First-principles data

- clean Si(001)-(2×1) surface, reaction SiH3Cl(g) → SiH2Cl* + H* (dissociative adsorption) at facing atoms of two dimer rows (bare Si and bare Si), 2.36 nm² cell: r2SCAN+rVV10 length of the new Si-Si bond in the product 2.33 Å, d_H–Si (newly formed bond, final state) 1.50 angstrom